DFT results

According to r²SCAN, GaN with an a-Si0.7Ti0.3O2 overlayer (remark: a learned potential made the glass) has a density of the dielectric of 2.36 g/cm³ and an optical dielectric constant of the insulator of 2.53.
At the r²SCAN level, Hf3Co on amorphous Al2O3 (remark: a learned potential made the glass; this method failed a lab check: effective work function on HfO₂) shows an EWF of 3.59 eV.
At the r²SCAN+rVV10 with HSE06 band edges level, the cubic ErSb(100)/tetragonal Ag2BaGeS4(001) interface (remark: this method failed a lab check: a barrier's change between two metals on one substrate; 4f levels left out) shows an electron Schottky barrier of 0.541 eV and a hole Schottky barrier of 1.08 eV.
At the a dielectric-dependent hybrid with spin–orbit coupling level, the Ba0.5Pb0.5HfO3–PbSnO3 heterointerface on PbSnO3(001) shows a valence band discontinuity ΔEv (positive if higher in Ba0.5Pb0.5HfO3) of -0.116 eV, a calculated energy gap of Ba0.5Pb0.5HfO3 of 4.04 eV and a calculated energy gap of PbSnO3 of 3.00 eV.
At the r²SCAN+rVV10 level, monoclinic InGa3N4(010) [wurtzite (11-20)] on orthorhombic P(010) shows a work of separation of 0.601 J/m2, a smallest cross-interface atomic separation of 1.72 Å and an interfacial dipole energy of -0.127 eV.
At the r²SCAN+rVV10 with HSE06 band edges level, the rhombohedral Ga2O3(10-11)/rhombohedral MgCO3(10-14) interface shows a valence band discontinuity ΔEv (positive if higher in Ga2O3) of 0.180 eV and a conduction band discontinuity ΔEc (positive if higher in Ga2O3) of -2.34 eV.
According to r²SCAN+rVV10, P63/mmc MoS2(0001) on P4/nmm LaCuOS(001) has a work of separation of 0.796 J/m2, a smallest cross-interface atomic separation of 2.19 Å and an interfacial dipole energy of 0.158 eV.
According to r²SCAN+rVV10 with HSE06 band edges, the wolframite-type ZnWO4(110)/rhombohedral B(11-20) interface has a valence band discontinuity ΔEv (positive if higher in ZnWO4) of -3.97 eV and a conduction band discontinuity ΔEc (positive if higher in ZnWO4) of -1.68 eV.